Computed values

MgLaNi2Bi2 in P-3m1, trigonal
functional: AM05
density of states within about 0.2 eV of the Fermi level: 0.574 states/eV per atom

face-centered cubic Ir, +1.6% (111) biaxial strain, out-of-plane dimension fixed
functional: HSE06
density of states within about 0.2 eV of the Fermi level: 0.751 states/eV per atom
mean Fermi velocity: 9.202 10⁵ m/s

TiTaMnNi in F-43m, cubic
functional: GGA-PBEsol
density of states within about 0.2 eV of the Fermi level: 1.086 states/eV per atom
mean Fermi velocity: 2.884 10⁵ m/s
shear modulus (Hill average): 62.69 GPa
Young's modulus (Hill average): 171.5 GPa
elastic constant C11: 281.9 GPa
elastic constant C12: 184.1 GPa

LaPtSn3 in I4mm, tetragonal
functional: N12
density of states within about 0.2 eV of the Fermi level: 0.344 states/eV per atom

Sr2ZrAlO6 in Fm-3m, on the lattice of Sr2TiAlO6
functional: HISS
density of states within about 0.2 eV of the Fermi level: 0.348 states/eV per atom

NbWC in P4/nmm, tetragonal
functional: WC
density of states within about 0.2 eV of the Fermi level: 0.488 states/eV per atom

InAl2NSb2 in Cm, monoclinic, at the lattice parameters of InGa2NSb2
functional: r²SCAN
density of states within about 0.2 eV of the Fermi level: 0.152 states/eV per atom

Mg4ZnAl in I422, tetragonal
functional: SCAN
density of states within about 0.2 eV of the Fermi level: 0.381 states/eV per atom